Task: estimate the r2SCAN+rVV10 result for the ligand transfer F* + SiCl2(CH3)2 → Cl* + SiFCl(CH3)2, which hands Cl to a top Zr atom (originally bonded to 6 F) on ZrF₄ (amorphous) (1.39 nm² cell) (remark: one site of one small amorphous model).
Answer: r(Cl-Zr) at the TS, bond formed 2.47 Å, r(Si-F) at the TS, bond formed 1.88 Å, interatomic Si-Cl distance in the activated complex (bond cleaved by the reaction) 2.59 Å, interatomic F-Zr distance in the activated complex (bond cleaved by the reaction) 2.09 Å and lower bound on the magnitude of the transition-state imaginary frequency 130 cm⁻¹